DFT results

As2S9 (space group R32) by r2SCAN+rVV10, without spin-orbit coupling, over all directions -> electron effective mass m* 0.55 mₑ
Hf5ZrC6 (space group C2/m) by DFT (r2SCAN) -> bulk elastic modulus 243 GPa